DFT results

PBEsol ΔSCF on r²SCAN+rVV10 geometries run on alpha-quartz SiO₂(0001) bearing 9.7 geminal silanol groups per square nanometer, C atom (in a molecule with no bond to the surface; bonded to 3 H and C; one of 2 alike) of intact adsorbed iPrOH, coverage 0.70 per nm² (remark: not checked against measurements) finished: C 1s BE shift relative to C bonded to 3 H and C in isolated gas-phase IPA, 2-atom average = -0.38 eV